Relaxed structures from a DFT study of the ligand transfer F* + SOCl2 → Cl* + SOFCl, which hands Cl to a top Ga atom (originally bonded to 5 F) on GaF3(01-12) at its fivefold site

They can include metastable forms and reference structures, such as a clean host or a free molecule. Learned potentials proposed many of the starting structures, and made any amorphous part.

A slab (Cl2F144Ga48OS), relaxed in r2SCAN+rVV10 with the first 56 atoms held:
196
Lattice="14.2072 0 0 0.9766 14.1736 0 0 0 27.5" pbc="T T F"
F 6.819 0.623 6
F 13.922 0.623 6
F 3.511 4.167 6.001
F 10.614 4.166 6
F 7.306 7.71 6
F 14.411 7.71 6
F 3.999 11.253 6
F 11.103 11.253 6
F 2.131 0.551 7.268
F 9.235 0.551 7.268
F 4.355 1.89 7.332
F 11.459 1.89 7.331
F 5.927 4.095 7.269
F 13.031 4.095 7.268
F 1.047 5.433 7.332
F 8.151 5.433 7.331
F 2.62 7.638 7.269
F 9.723 7.638 7.268
F 4.843 8.977 7.332
F 11.947 8.977 7.331
F 6.415 11.182 7.269
F 13.519 11.181 7.269
F 1.536 12.52 7.332
F 8.639 12.52 7.331
Ga 0.254 0.226 7.605
Ga 7.357 0.226 7.605
Ga 4.05 3.77 7.606
Ga 11.153 3.77 7.605
Ga 0.742 7.313 7.606
Ga 7.846 7.313 7.605
Ga 4.538 10.857 7.605
Ga 11.642 10.857 7.605
Ga 3.792 0.278 8.02
Ga 10.896 0.278 8.02
Ga 0.484 3.821 8.02
Ga 7.588 3.821 8.02
Ga 4.28 7.365 8.02
Ga 11.384 7.365 8.02
Ga 0.973 10.908 8.02
Ga 8.076 10.908 8.02
F 7.137 2.047 8.249
F 14.241 2.047 8.249
F 2.252 3.317 8.225
F 9.355 3.317 8.225
F 3.829 5.591 8.25
F 10.933 5.591 8.249
F 6.048 6.86 8.226
F 13.151 6.86 8.225
F 7.626 9.134 8.249
F 14.729 9.134 8.25
F 2.74 10.403 8.225
F 9.844 10.403 8.225
F 4.318 12.678 8.249
F 11.421 12.678 8.249
F 6.536 13.947 8.225
F 13.639 13.947 8.225
F 11.681 3.447 9.463
F 4.55 3.468 9.493
F 1.263 6.993 9.467
F 8.372 6.99 9.463
F 5.06 10.527 9.463
F 12.163 10.535 9.467
F 1.748 14.076 9.465
F 8.858 14.072 9.463
F 3.419 0.87 9.71
F 10.523 0.879 9.71
F 7.223 4.429 9.707
F 14.333 4.426 9.712
F 3.904 7.957 9.712
F 11.011 7.968 9.71
F 7.703 11.508 9.711
F 14.805 11.507 9.711
F 9.575 4.434 10.847
F 6.259 7.968 10.85
F 5.771 0.874 10.858
F 12.872 0.886 10.861
F 1.013 2.243 10.874
F 8.136 2.235 10.86
F 2.473 4.437 10.918
F 4.811 5.776 10.914
F 11.916 5.791 10.872
F 13.36 7.978 10.86
F 1.5 9.331 10.876
F 8.606 9.329 10.874
F 2.947 11.514 10.858
F 10.053 11.515 10.861
F 5.299 12.861 10.863
F 12.401 12.874 10.877
Ga 0.471 0.467 11.217
Ga 7.575 0.467 11.214
Ga 11.373 4.013 11.214
Ga 0.957 7.554 11.22
Ga 8.06 7.55 11.213
Ga 4.752 11.092 11.213
Ga 11.857 11.099 11.218
Ga 4.276 3.998 11.285
Ga 4.027 0.458 11.479
Ga 11.129 0.476 11.48
Ga 0.722 4.018 11.483
Ga 7.834 4.01 11.469
Ga 4.514 7.554 11.476
Ga 11.619 7.562 11.479
Ga 1.206 11.104 11.481
Ga 8.31 11.102 11.479
F 2.214 0.037 11.82
F 9.322 0.052 11.83
F 3.725 2.274 11.841
F 10.839 2.304 11.839
F 6.043 3.555 11.808
F 13.117 3.598 11.824
F 0.416 5.85 11.841
F 7.54 5.839 11.838
F 2.702 7.145 11.836
F 9.81 7.143 11.827
F 4.22 9.386 11.833
F 11.324 9.39 11.841
F 6.501 10.68 11.828
F 13.603 10.685 11.831
F 0.909 12.931 11.839
F 8.022 12.93 11.84
F 0.095 1.098 12.987
F 7.207 1.106 12.984
F 11.011 4.654 12.986
F 0.582 8.198 12.987
F 7.692 8.194 12.982
F 4.378 11.722 12.984
F 11.488 11.736 12.99
F 3.988 4.569 13.076
F 4.564 0.071 13.224
F 11.66 0.136 13.239
F 1.228 3.671 13.237
F 8.415 3.661 13.209
F 12.155 7.223 13.237
F 5.072 7.257 13.225
F 1.738 10.764 13.24
F 8.851 10.763 13.236
F 2.471 1.01 14.425
F 4.867 2.364 14.384
F 6.336 4.589 14.363
F 10.07 8.125 14.448
F 6.763 11.657 14.444
F 9.574 1.027 14.466
F 11.95 2.443 14.48
F 13.377 4.569 14.484
F 1.538 5.995 14.484
F 8.674 5.994 14.471
F 2.959 8.147 14.45
F 5.353 9.534 14.503
F 12.443 9.531 14.483
F 13.861 11.656 14.465
F 2.029 13.067 14.488
F 9.137 13.075 14.48
Ga 0.674 0.696 14.677
Ga 7.77 0.702 14.675
Ga 11.574 4.243 14.677
Ga 1.16 7.788 14.673
Ga 8.268 7.789 14.668
Ga 4.958 11.332 14.673
Ga 12.059 11.329 14.679
Ga 4.557 4.159 14.832
Ga 8.077 4.229 15.049
Ga 4.277 0.674 15.071
Ga 11.379 0.679 15.097
Ga 0.984 4.217 15.096
Ga 4.76 7.772 15.072
Ga 11.867 7.768 15.094
Ga 1.458 11.306 15.101
Ga 8.56 11.313 15.091
F 2.797 3.753 15.321
F 6.139 0.245 15.388
F 13.232 0.242 15.37
F 0.507 2.362 15.443
F 7.621 2.388 15.427
F 9.925 3.797 15.372
F 11.411 5.917 15.436
F 4.284 5.954 15.357
F 6.63 7.325 15.372
F 13.721 7.34 15.376
F 0.998 9.457 15.444
F 8.107 9.459 15.433
F 3.315 10.87 15.372
F 10.414 10.879 15.376
F 4.804 12.993 15.439
F 11.899 13.003 15.439
F 3.877 1.19 16.687
F 11.026 1.239 16.708
O 5.151 3.767 16.664
F 0.646 4.776 16.716
F 7.759 4.808 16.686
F 4.435 8.267 16.716
F 11.502 8.32 16.704
F 1.11 11.855 16.716
F 8.201 11.863 16.703
S 5.308 4.727 17.792
Cl 3.419 4.961 18.516
Cl 6.132 3.577 19.233

A slab (Cl2F144Ga48OS), relaxed in r2SCAN+rVV10 with the first 56 atoms held:
196
Lattice="14.2072 0 0 0.9766 14.1736 0 0 0 27.5" pbc="T T F"
F 6.819 0.623 6
F 13.922 0.623 6
F 3.511 4.167 6.001
F 10.614 4.166 6
F 7.306 7.71 6
F 14.411 7.71 6
F 3.999 11.253 6
F 11.103 11.253 6
F 2.131 0.551 7.268
F 9.235 0.551 7.268
F 4.355 1.89 7.332
F 11.459 1.89 7.331
F 5.927 4.095 7.269
F 13.031 4.095 7.268
F 1.047 5.433 7.332
F 8.151 5.433 7.331
F 2.62 7.638 7.269
F 9.723 7.638 7.268
F 4.843 8.977 7.332
F 11.947 8.977 7.331
F 6.415 11.182 7.269
F 13.519 11.181 7.269
F 1.536 12.52 7.332
F 8.639 12.52 7.331
Ga 0.254 0.226 7.605
Ga 7.357 0.226 7.605
Ga 4.05 3.77 7.606
Ga 11.153 3.77 7.605
Ga 0.742 7.313 7.606
Ga 7.846 7.313 7.605
Ga 4.538 10.857 7.605
Ga 11.642 10.857 7.605
Ga 3.792 0.278 8.02
Ga 10.896 0.278 8.02
Ga 0.484 3.821 8.02
Ga 7.588 3.821 8.02
Ga 4.28 7.365 8.02
Ga 11.384 7.365 8.02
Ga 0.973 10.908 8.02
Ga 8.076 10.908 8.02
F 7.137 2.047 8.249
F 14.241 2.047 8.249
F 2.252 3.317 8.225
F 9.355 3.317 8.225
F 3.829 5.591 8.25
F 10.933 5.591 8.249
F 6.048 6.86 8.226
F 13.151 6.86 8.225
F 7.626 9.134 8.249
F 14.729 9.134 8.25
F 2.74 10.403 8.225
F 9.844 10.403 8.225
F 4.318 12.678 8.249
F 11.421 12.678 8.249
F 6.536 13.947 8.225
F 13.639 13.947 8.225
F 11.681 3.447 9.463
F 4.549 3.47 9.494
F 1.262 6.992 9.467
F 8.371 6.991 9.464
F 5.06 10.528 9.463
F 12.163 10.534 9.466
F 1.75 14.075 9.464
F 8.859 14.072 9.462
F 3.417 0.871 9.709
F 10.524 0.879 9.71
F 7.225 4.426 9.709
F 14.332 4.427 9.711
F 3.904 7.957 9.712
F 11.011 7.968 9.71
F 7.703 11.508 9.711
F 14.804 11.508 9.71
F 5.772 0.875 10.855
F 12.873 0.885 10.86
F 1.013 2.243 10.871
F 8.136 2.235 10.864
F 2.473 4.439 10.918
F 9.574 4.432 10.85
F 4.811 5.778 10.914
F 11.916 5.79 10.871
F 6.258 7.97 10.852
F 13.359 7.978 10.859
F 1.499 9.331 10.876
F 8.605 9.328 10.876
F 2.947 11.515 10.857
F 10.053 11.515 10.861
F 5.298 12.864 10.862
F 12.401 12.874 10.876
Ga 0.472 0.468 11.215
Ga 7.576 0.467 11.212
Ga 11.373 4.012 11.213
Ga 0.956 7.554 11.219
Ga 8.059 7.55 11.215
Ga 4.752 11.093 11.213
Ga 11.857 11.098 11.218
Ga 4.276 4.001 11.288
Ga 4.028 0.461 11.476
Ga 11.131 0.475 11.479
Ga 0.722 4.019 11.48
Ga 7.833 4.01 11.475
Ga 4.513 7.556 11.478
Ga 11.618 7.561 11.478
Ga 1.206 11.104 11.48
Ga 8.309 11.101 11.479
F 2.215 0.041 11.823
F 9.323 0.051 11.828
F 3.723 2.276 11.84
F 10.84 2.303 11.839
F 6.042 3.557 11.812
F 13.117 3.597 11.821
F 0.417 5.849 11.841
F 7.538 5.84 11.839
F 2.701 7.146 11.836
F 9.81 7.142 11.827
F 4.218 9.388 11.831
F 11.325 9.39 11.841
F 6.501 10.682 11.828
F 13.603 10.685 11.831
F 0.911 12.931 11.838
F 8.022 12.93 11.839
F 0.1 1.101 12.985
F 7.207 1.103 12.982
F 11.011 4.654 12.983
F 0.579 8.198 12.987
F 7.692 8.192 12.984
F 4.378 11.728 12.982
F 11.489 11.735 12.989
F 3.986 4.576 13.079
F 4.563 0.076 13.222
F 11.667 0.132 13.236
F 1.232 3.669 13.234
F 8.404 3.665 13.219
F 12.155 7.223 13.237
F 5.068 7.252 13.226
F 1.739 10.761 13.238
F 8.85 10.762 13.236
F 4.85 2.374 14.382
F 6.331 4.589 14.388
F 10.068 8.122 14.449
F 6.764 11.659 14.446
F 2.474 1.009 14.455
F 9.582 1.023 14.455
F 11.964 2.439 14.475
F 13.376 4.571 14.466
F 1.531 5.994 14.49
F 8.67 5.992 14.48
F 2.955 8.143 14.451
F 5.35 9.536 14.474
F 12.443 9.53 14.485
F 13.862 11.654 14.463
F 2.031 13.066 14.475
F 9.142 13.071 14.478
Ga 0.672 0.692 14.673
Ga 7.778 0.698 14.669
Ga 11.575 4.238 14.672
Ga 1.157 7.791 14.673
Ga 8.265 7.785 14.671
Ga 4.96 11.331 14.669
Ga 12.06 11.328 14.678
Ga 4.551 4.18 14.841
Ga 4.287 0.677 15.068
Ga 11.383 0.678 15.093
Ga 0.975 4.216 15.086
Ga 8.077 4.227 15.071
Ga 4.759 7.772 15.074
Ga 11.864 7.764 15.094
Ga 1.46 11.307 15.096
Ga 8.56 11.309 15.092
F 2.792 3.761 15.327
F 6.144 0.241 15.38
F 13.235 0.235 15.371
F 0.506 2.358 15.441
F 7.625 2.374 15.428
F 9.934 3.782 15.362
F 11.413 5.913 15.434
F 4.269 5.962 15.371
F 6.625 7.331 15.377
F 13.719 7.341 15.378
F 0.997 9.461 15.444
F 8.108 9.457 15.436
F 3.316 10.876 15.37
F 10.416 10.878 15.377
F 4.808 12.998 15.435
F 11.902 13.001 15.438
O 5.189 3.713 16.646
F 3.925 1.19 16.703
F 11.03 1.24 16.703
F 0.618 4.75 16.712
F 7.798 4.775 16.712
F 4.441 8.348 16.695
F 11.5 8.317 16.705
F 1.114 11.869 16.708
F 8.202 11.864 16.703
S 5.044 3.948 18.096
Cl 5.32 5.932 18.406
Cl 3.062 3.831 18.509

A slab (Cl2F144Ga48OS), relaxed in r2SCAN+rVV10 with the first 56 atoms held:
196
Lattice="14.2072 0 0 0.9766 14.1736 0 0 0 27.5" pbc="T T F"
F 6.819 0.623 6
F 13.922 0.623 6
F 3.511 4.167 6.001
F 10.614 4.166 6
F 7.306 7.71 6
F 14.411 7.71 6
F 3.999 11.253 6
F 11.103 11.253 6
F 2.131 0.551 7.268
F 9.235 0.551 7.268
F 4.355 1.89 7.332
F 11.459 1.89 7.331
F 5.927 4.095 7.269
F 13.031 4.095 7.268
F 1.047 5.433 7.332
F 8.151 5.433 7.331
F 2.62 7.638 7.269
F 9.723 7.638 7.268
F 4.843 8.977 7.332
F 11.947 8.977 7.331
F 6.415 11.182 7.269
F 13.519 11.181 7.269
F 1.536 12.52 7.332
F 8.639 12.52 7.331
Ga 0.254 0.226 7.605
Ga 7.357 0.226 7.605
Ga 4.05 3.77 7.606
Ga 11.153 3.77 7.605
Ga 0.742 7.313 7.606
Ga 7.846 7.313 7.605
Ga 4.538 10.857 7.605
Ga 11.642 10.857 7.605
Ga 3.792 0.278 8.02
Ga 10.896 0.278 8.02
Ga 0.484 3.821 8.02
Ga 7.588 3.821 8.02
Ga 4.28 7.365 8.02
Ga 11.384 7.365 8.02
Ga 0.973 10.908 8.02
Ga 8.076 10.908 8.02
F 7.137 2.047 8.249
F 14.241 2.047 8.249
F 2.252 3.317 8.225
F 9.355 3.317 8.225
F 3.829 5.591 8.25
F 10.933 5.591 8.249
F 6.048 6.86 8.226
F 13.151 6.86 8.225
F 7.626 9.134 8.249
F 14.729 9.134 8.25
F 2.74 10.403 8.225
F 9.844 10.403 8.225
F 4.318 12.678 8.249
F 11.421 12.678 8.249
F 6.536 13.947 8.225
F 13.639 13.947 8.225
F 4.573 3.444 9.465
F 11.672 3.445 9.464
F 1.234 7.017 9.504
F 8.372 6.991 9.463
F 5.066 10.533 9.461
F 12.163 10.535 9.467
F 1.753 14.068 9.461
F 8.855 14.078 9.466
F 3.417 0.88 9.71
F 10.52 0.878 9.71
F 7.216 4.422 9.711
F 14.318 4.417 9.709
F 3.915 7.969 9.708
F 11.028 7.971 9.712
F 7.705 11.512 9.71
F 14.799 11.501 9.71
F 2.949 11.511 10.844
F 5.769 0.886 10.859
F 12.87 0.881 10.855
F 1.015 2.23 10.858
F 8.118 2.244 10.876
F 2.464 4.418 10.86
F 9.565 4.429 10.86
F 4.829 5.779 10.866
F 11.913 5.786 10.873
F 6.265 7.978 10.85
F 13.375 7.982 10.937
F 1.5 9.317 10.923
F 8.607 9.334 10.872
F 10.053 11.523 10.86
F 5.298 12.874 10.868
F 12.4 12.874 10.874
Ga 0.468 0.461 11.21
Ga 7.573 0.469 11.218
Ga 4.269 4.011 11.218
Ga 11.371 4.011 11.216
Ga 8.063 7.556 11.214
Ga 4.752 11.096 11.209
Ga 11.856 11.097 11.219
Ga 0.969 7.54 11.308
Ga 4.026 0.473 11.477
Ga 11.129 0.473 11.479
Ga 0.719 4.001 11.472
Ga 7.822 4.019 11.48
Ga 4.525 7.555 11.473
Ga 11.619 7.562 11.482
Ga 1.205 11.097 11.47
Ga 8.311 11.106 11.479
F 2.217 0.05 11.826
F 9.32 0.053 11.829
F 3.737 2.3 11.841
F 10.834 2.3 11.838
F 6.016 3.593 11.83
F 13.115 3.578 11.817
F 7.529 5.847 11.838
F 2.738 7.097 11.817
F 9.806 7.141 11.82
F 4.228 9.386 11.834
F 11.313 9.395 11.839
F 6.502 10.688 11.825
F 13.602 10.692 11.841
F 0.913 12.928 11.832
F 8.016 12.934 11.841
F 0.418 5.812 11.852
F 0.092 1.092 12.979
F 7.204 1.106 12.988
F 3.901 4.648 12.991
F 10.996 4.638 12.986
F 7.698 8.195 12.986
F 4.385 11.747 12.972
F 11.489 11.745 12.988
F 0.699 8.096 13.109
F 4.568 0.137 13.234
F 11.665 0.132 13.237
F 1.261 3.606 13.218
F 8.355 3.68 13.238
F 5.091 7.21 13.22
F 12.116 7.21 13.235
F 1.762 10.787 13.218
F 8.854 10.765 13.235
F 2.477 1.021 14.441
F 13.371 4.549 14.421
F 1.558 5.901 14.411
F 3.013 8.117 14.424
F 5.38 9.538 14.423
F 6.775 11.676 14.437
F 9.579 1.026 14.455
F 4.853 2.449 14.492
F 11.957 2.435 14.49
F 6.27 4.575 14.46
F 8.645 5.988 14.481
F 10.062 8.12 14.47
F 12.439 9.538 14.469
F 13.868 11.685 14.488
F 2.047 13.069 14.475
F 9.143 13.075 14.477
Ga 4.979 11.328 14.65
Ga 0.674 0.69 14.665
Ga 7.778 0.698 14.678
Ga 11.573 4.239 14.677
Ga 4.468 4.255 14.684
Ga 8.263 7.787 14.677
Ga 12.06 11.327 14.673
Ga 1.238 7.693 14.894
Ga 4.277 0.68 15.09
Ga 11.38 0.674 15.096
Ga 0.969 4.193 15.054
Ga 8.074 4.222 15.096
Ga 4.778 7.788 15.064
Ga 11.867 7.763 15.09
Ga 1.471 11.309 15.052
Ga 8.567 11.312 15.092
F 13.671 7.285 15.307
F 3.338 10.856 15.344
F 6.132 0.247 15.373
F 13.239 0.227 15.367
F 0.517 2.349 15.433
F 7.616 2.372 15.435
F 2.834 3.791 15.388
F 9.925 3.779 15.366
F 4.327 5.94 15.443
F 11.397 5.905 15.44
F 6.621 7.338 15.378
F 0.973 9.5 15.377
F 8.1 9.464 15.433
F 10.416 10.878 15.377
F 4.804 12.994 15.424
F 11.899 12.996 15.44
F 3.906 1.219 16.703
F 11.019 1.219 16.708
F 0.57 4.702 16.676
F 7.719 4.777 16.707
F 11.534 8.34 16.703
F 4.491 8.453 16.668
F 1.235 11.819 16.714
F 8.203 11.875 16.699
Cl 1.776 7.197 17.154
S 2.169 9.284 18.079
Cl 14.444 9.546 18.681
O 2.969 9.029 19.234

A slab (Cl2F144Ga48OS), relaxed in r2SCAN+rVV10 with the first 56 atoms held:
196
Lattice="14.2072 0 0 0.9766 14.1736 0 0 0 27.5" pbc="T T F"
F 6.819 0.623 6
F 13.922 0.623 6
F 3.511 4.167 6.001
F 10.614 4.166 6
F 7.306 7.71 6
F 14.411 7.71 6
F 3.999 11.253 6
F 11.103 11.253 6
F 2.131 0.551 7.268
F 9.235 0.551 7.268
F 4.355 1.89 7.332
F 11.459 1.89 7.331
F 5.927 4.095 7.269
F 13.031 4.095 7.268
F 1.047 5.433 7.332
F 8.151 5.433 7.331
F 2.62 7.638 7.269
F 9.723 7.638 7.268
F 4.843 8.977 7.332
F 11.947 8.977 7.331
F 6.415 11.182 7.269
F 13.519 11.181 7.269
F 1.536 12.52 7.332
F 8.639 12.52 7.331
Ga 0.254 0.226 7.605
Ga 7.357 0.226 7.605
Ga 4.05 3.77 7.606
Ga 11.153 3.77 7.605
Ga 0.742 7.313 7.606
Ga 7.846 7.313 7.605
Ga 4.538 10.857 7.605
Ga 11.642 10.857 7.605
Ga 3.792 0.278 8.02
Ga 10.896 0.278 8.02
Ga 0.484 3.821 8.02
Ga 7.588 3.821 8.02
Ga 4.28 7.365 8.02
Ga 11.384 7.365 8.02
Ga 0.973 10.908 8.02
Ga 8.076 10.908 8.02
F 7.137 2.047 8.249
F 14.241 2.047 8.249
F 2.252 3.317 8.225
F 9.355 3.317 8.225
F 3.829 5.591 8.25
F 10.933 5.591 8.249
F 6.048 6.86 8.226
F 13.151 6.86 8.225
F 7.626 9.134 8.249
F 14.729 9.134 8.25
F 2.74 10.403 8.225
F 9.844 10.403 8.225
F 4.318 12.678 8.249
F 11.421 12.678 8.249
F 6.536 13.947 8.225
F 13.639 13.947 8.225
F 4.57 3.448 9.467
F 11.675 3.441 9.462
F 1.266 6.985 9.462
F 8.364 6.989 9.464
F 5.066 10.534 9.463
F 12.142 10.556 9.493
F 1.758 14.076 9.462
F 8.855 14.079 9.467
F 3.42 0.881 9.71
F 10.517 0.871 9.711
F 7.213 4.42 9.71
F 14.324 4.414 9.716
F 3.907 7.966 9.71
F 11.01 7.958 9.709
F 7.717 11.512 9.713
F 14.814 11.517 9.706
F 12.874 0.88 10.845
F 2.96 11.519 10.847
F 5.769 0.891 10.86
F 1.016 2.242 10.882
F 8.116 2.244 10.877
F 2.46 4.427 10.867
F 9.563 4.427 10.859
F 4.809 5.787 10.875
F 11.913 5.776 10.864
F 6.255 7.972 10.859
F 13.363 7.963 10.857
F 1.52 9.321 10.858
F 8.605 9.33 10.875
F 10.065 11.525 10.918
F 5.301 12.876 10.873
F 12.403 12.865 10.914
Ga 0.469 0.463 11.21
Ga 7.572 0.467 11.22
Ga 4.265 4.011 11.218
Ga 11.368 4.006 11.213
Ga 0.959 7.553 11.212
Ga 8.061 7.554 11.216
Ga 4.759 11.099 11.215
Ga 11.868 11.086 11.286
Ga 4.027 0.474 11.479
Ga 11.129 0.469 11.473
Ga 0.719 4.014 11.494
Ga 7.821 4.017 11.481
Ga 11.618 7.547 11.476
Ga 4.513 7.561 11.479
Ga 1.219 11.095 11.466
Ga 8.314 11.105 11.483
F 2.219 0.053 11.826
F 9.318 0.06 11.837
F 3.734 2.302 11.843
F 10.834 2.3 11.832
F 6.012 3.597 11.829
F 13.114 3.592 11.829
F 0.427 5.845 11.84
F 7.524 5.843 11.839
F 2.707 7.139 11.83
F 9.805 7.124 11.818
F 4.224 9.39 11.839
F 11.316 9.362 11.842
F 13.636 10.643 11.809
F 6.502 10.686 11.826
F 0.926 12.924 11.837
F 8.009 12.937 11.84
F 0.096 1.101 12.977
F 7.199 1.112 12.988
F 10.993 4.635 12.986
F 3.899 4.651 12.987
F 0.594 8.194 12.983
F 7.683 8.184 12.984
F 4.395 11.739 12.987
F 11.581 11.657 13.077
F 4.568 0.133 13.236
F 11.686 0.175 13.223
F 8.356 3.677 13.24
F 5.043 7.221 13.239
F 12.153 7.164 13.222
F 1.798 10.743 13.208
F 8.821 10.76 13.238
F 1.247 3.687 13.255
F 2.48 1.029 14.436
F 13.376 4.573 14.44
F 10.059 8.103 14.415
F 12.462 9.459 14.393
F 13.928 11.677 14.372
F 9.575 1.065 14.464
F 4.858 2.442 14.482
F 11.968 2.451 14.511
F 6.269 4.572 14.454
F 1.535 5.985 14.484
F 8.648 5.981 14.487
F 2.957 8.109 14.47
F 5.333 9.528 14.476
F 6.762 11.655 14.488
F 2.065 13.07 14.468
F 9.13 13.084 14.481
Ga 0.68 0.691 14.657
Ga 7.774 0.702 14.675
Ga 4.469 4.24 14.674
Ga 11.571 4.249 14.676
Ga 1.153 7.789 14.675
Ga 8.264 7.783 14.673
Ga 4.959 11.327 14.677
Ga 12.146 11.248 14.835
Ga 1.466 11.311 15.044
Ga 4.276 0.679 15.091
Ga 11.379 0.687 15.069
Ga 0.955 4.232 15.14
Ga 8.071 4.221 15.098
Ga 4.765 7.761 15.096
Ga 11.86 7.766 15.067
Ga 8.577 11.303 15.096
F 10.39 10.84 15.324
F 11.866 13.045 15.349
F 13.248 0.225 15.361
F 6.129 0.253 15.38
F 0.512 2.357 15.421
F 7.61 2.372 15.443
F 2.823 3.78 15.358
F 9.929 3.786 15.377
F 4.304 5.911 15.44
F 11.416 5.913 15.437
F 6.617 7.323 15.365
F 13.722 7.344 15.377
F 8.093 9.448 15.437
F 1.005 9.475 15.428
F 3.311 10.881 15.376
F 4.796 13.002 15.435
F 3.899 1.236 16.698
F 11.076 1.158 16.725
F 7.711 4.772 16.709
F 4.421 8.328 16.706
F 11.46 8.288 16.68
O 12.727 10.903 16.692
F 1.144 11.89 16.684
F 8.25 11.867 16.716
Cl 0.537 4.84 17.148
S 12.969 11.919 17.739
Cl 11.178 12.119 18.668
F 13.685 11.058 18.835

A slab (Cl2F144Ga48OS), relaxed in r2SCAN+rVV10 with the first 56 atoms held:
196
Lattice="14.2072 0 0 0.9766 14.1736 0 0 0 27.5" pbc="T T F"
F 6.819 0.623 6
F 13.922 0.623 6
F 3.511 4.167 6.001
F 10.614 4.166 6
F 7.306 7.71 6
F 14.411 7.71 6
F 3.999 11.253 6
F 11.103 11.253 6
F 2.131 0.551 7.268
F 9.235 0.551 7.268
F 4.355 1.89 7.332
F 11.459 1.89 7.331
F 5.927 4.095 7.269
F 13.031 4.095 7.268
F 1.047 5.433 7.332
F 8.151 5.433 7.331
F 2.62 7.638 7.269
F 9.723 7.638 7.268
F 4.843 8.977 7.332
F 11.947 8.977 7.331
F 6.415 11.182 7.269
F 13.519 11.181 7.269
F 1.536 12.52 7.332
F 8.639 12.52 7.331
Ga 0.254 0.226 7.605
Ga 7.357 0.226 7.605
Ga 4.05 3.77 7.606
Ga 11.153 3.77 7.605
Ga 0.742 7.313 7.606
Ga 7.846 7.313 7.605
Ga 4.538 10.857 7.605
Ga 11.642 10.857 7.605
Ga 3.792 0.278 8.02
Ga 10.896 0.278 8.02
Ga 0.484 3.821 8.02
Ga 7.588 3.821 8.02
Ga 4.28 7.365 8.02
Ga 11.384 7.365 8.02
Ga 0.973 10.908 8.02
Ga 8.076 10.908 8.02
F 7.137 2.047 8.249
F 14.241 2.047 8.249
F 2.252 3.317 8.225
F 9.355 3.317 8.225
F 3.829 5.591 8.25
F 10.933 5.591 8.249
F 6.048 6.86 8.226
F 13.151 6.86 8.225
F 7.626 9.134 8.249
F 14.729 9.134 8.25
F 2.74 10.403 8.225
F 9.844 10.403 8.225
F 4.318 12.678 8.249
F 11.421 12.678 8.249
F 6.536 13.947 8.225
F 13.639 13.947 8.225
F 4.57 3.447 9.467
F 11.675 3.442 9.461
F 1.268 6.984 9.461
F 8.364 6.99 9.465
F 5.065 10.533 9.463
F 12.142 10.557 9.494
F 1.757 14.076 9.462
F 8.854 14.079 9.467
F 3.419 0.881 9.71
F 10.518 0.871 9.711
F 7.212 4.421 9.71
F 14.325 4.414 9.715
F 3.908 7.966 9.711
F 11.007 7.96 9.708
F 7.718 11.512 9.713
F 14.815 11.515 9.707
F 12.874 0.882 10.848
F 2.959 11.518 10.85
F 5.768 0.89 10.858
F 1.016 2.241 10.883
F 8.115 2.245 10.875
F 2.461 4.427 10.868
F 9.562 4.429 10.856
F 4.809 5.787 10.873
F 11.913 5.778 10.859
F 6.257 7.973 10.861
F 13.363 7.963 10.852
F 1.52 9.322 10.859
F 8.605 9.331 10.875
F 10.065 11.527 10.918
F 5.301 12.876 10.872
F 12.404 12.866 10.913
Ga 0.468 0.463 11.212
Ga 7.572 0.467 11.219
Ga 4.265 4.011 11.218
Ga 11.368 4.007 11.212
Ga 0.959 7.553 11.208
Ga 8.063 7.555 11.217
Ga 4.758 11.098 11.215
Ga 11.867 11.089 11.288
Ga 4.027 0.474 11.478
Ga 11.129 0.47 11.475
Ga 0.719 4.014 11.494
Ga 7.822 4.018 11.479
Ga 11.618 7.549 11.473
Ga 4.515 7.56 11.478
Ga 1.217 11.096 11.47
Ga 8.315 11.106 11.485
F 2.218 0.052 11.826
F 9.317 0.06 11.835
F 3.735 2.301 11.843
F 10.833 2.302 11.829
F 6.012 3.598 11.83
F 13.115 3.594 11.829
F 0.428 5.846 11.839
F 7.525 5.845 11.839
F 2.707 7.138 11.827
F 9.806 7.128 11.822
F 4.224 9.389 11.84
F 11.315 9.364 11.838
F 13.634 10.645 11.813
F 6.502 10.684 11.824
F 0.926 12.924 11.841
F 8.008 12.937 11.841
F 0.097 1.097 12.981
F 7.196 1.113 12.986
F 10.994 4.642 12.98
F 3.9 4.651 12.987
F 0.593 8.195 12.977
F 7.688 8.186 12.987
F 4.392 11.737 12.986
F 11.577 11.665 13.078
F 4.566 0.132 13.235
F 11.685 0.167 13.223
F 8.357 3.68 13.238
F 5.051 7.216 13.236
F 12.152 7.167 13.218
F 1.79 10.748 13.216
F 8.827 10.757 13.239
F 1.248 3.684 13.255
F 2.477 1.025 14.44
F 13.382 4.575 14.437
F 2.965 8.107 14.448
F 10.062 8.105 14.447
F 12.437 9.469 14.379
F 13.924 11.677 14.392
F 9.573 1.058 14.451
F 4.855 2.44 14.483
F 11.97 2.451 14.471
F 6.271 4.569 14.461
F 1.547 5.979 14.481
F 8.646 5.985 14.483
F 5.34 9.524 14.475
F 6.761 11.654 14.468
F 2.057 13.068 14.501
F 9.128 13.083 14.478
Ga 0.676 0.692 14.664
Ga 7.774 0.702 14.672
Ga 4.469 4.238 14.674
Ga 11.575 4.246 14.668
Ga 1.164 7.782 14.661
Ga 8.261 7.785 14.677
Ga 4.962 11.323 14.674
Ga 12.137 11.27 14.841
Ga 4.275 0.675 15.091
Ga 11.377 0.689 15.069
Ga 0.957 4.23 15.14
Ga 8.076 4.222 15.096
Ga 4.766 7.76 15.092
Ga 11.87 7.769 15.062
Ga 1.463 11.304 15.061
Ga 8.572 11.307 15.096
F 10.388 10.852 15.345
F 13.242 0.237 15.371
F 6.128 0.254 15.377
F 0.513 2.359 15.426
F 7.614 2.374 15.438
F 2.824 3.78 15.363
F 9.933 3.789 15.37
F 4.306 5.911 15.439
F 11.421 5.913 15.428
F 6.616 7.323 15.372
F 13.731 7.34 15.361
F 8.095 9.45 15.444
F 1.013 9.457 15.43
F 3.315 10.872 15.369
F 4.796 12.998 15.434
F 11.868 13.051 15.365
O 12.782 10.799 16.647
F 3.901 1.226 16.7
F 11.065 1.266 16.691
F 7.727 4.775 16.71
F 4.404 8.327 16.699
F 11.524 8.271 16.699
F 1.157 11.825 16.719
F 8.215 11.869 16.708
Cl 0.528 4.842 17.146
S 13.119 11.076 18.042
Cl 12.943 13.066 18.332
F 11.801 10.665 18.812
